Simulation summary

With PBEsol+DMFT, we obtain for FeCo2AlC (P4/mmm, No. 123) (+2% isotropic strain within the (100) plane) a largest lasting moment of a d shell in the paramagnet of 0.738 μB, a largest instantaneous moment of a d shell of 1.871 μB and a mass enhancement of the quasiparticles of 2.007. With PBEsol+DMFT, we obtain for MnCo2Sn3 (Cmmm) (+1% biaxial strain in the (100) plane) a largest lasting moment of a d shell in the paramagnet of 3.032 μB and a largest instantaneous moment of a d shell of 3.272 μB. With PBEsol+DMFT, we obtain for TiV4W (F-43m, No. 216) (-1% isotropic strain within the (001) plane) a largest lasting moment of a d shell in the paramagnet of 0.189 μB, a largest instantaneous moment of a d shell of 1.864 μB and a mass enhancement of the quasiparticles of 1.178. With PBEsol+DMFT, we obtain for NbC (P-62m, No. 189) a largest lasting moment of a d shell in the paramagnet of 0.133 μB, a largest instantaneous moment of a d shell of 1.665 μB and a mass enhancement of the quasiparticles of 1.075. Calculations on ThCr2Si2-type BaRh2As2 (I4/mmm) with PBEsol+DMFT yield a largest lasting moment of a d shell in the paramagnet of 0.088 μB, a largest instantaneous moment of a d shell of 1.211 μB and a mass enhancement of the quasiparticles of 1.077. Calculations on La3FeO (Pm-3m) with PBEsol+DMFT yield a largest lasting moment of a d shell in the paramagnet of 2.772 μB and a largest instantaneous moment of a d shell of 2.891 μB. Calculations on Mn2Ge (P63/mmc) (-0.5% biaxial strain in the (0001) plane) with PBEsol+DMFT yield a largest lasting moment of a d shell in the paramagnet of 3.222 μB and a largest instantaneous moment of a d shell of 3.447 μB. Calculations on fluorite-type CoSi2 (Fm-3m, No. 225) with PBEsol+DMFT yield a largest lasting moment of a d shell in the paramagnet of 0.000 μB, a largest instantaneous moment of a d shell of 1.273 μB and a mass enhancement of the quasiparticles of 1.107. Calculations on Pd3Al (P6_3/mmc, No. 194) (lattice fixed to that of Ag3Al) with PBEsol+DMFT yield a largest lasting moment of a d shell in the paramagnet of 0.018 μB, a largest instantaneous moment of a d shell of 0.676 μB and a mass enhancement of the quasiparticles of 1.041. With PBEsol+DMFT, we obtain for RbPdO6Br (P312, No. 149) a largest lasting moment of a d shell in the paramagnet of 0.000 μB and a largest instantaneous moment of a d shell of 1.123 μB. Calculations on ScRhCuAu (Pmmm, No. 47) with PBEsol+DMFT yield a largest lasting moment of a d shell in the paramagnet of 0.009 μB, a largest instantaneous moment of a d shell of 1.137 μB and a mass enhancement of the quasiparticles of 1.012. With PBEsol+DMFT, we obtain for W2Mo (Cmcm, No. 63) a largest lasting moment of a d shell in the paramagnet of 0.059 μB, a largest instantaneous moment of a d shell of 1.714 μB and a mass enhancement of the quasiparticles of 1.033.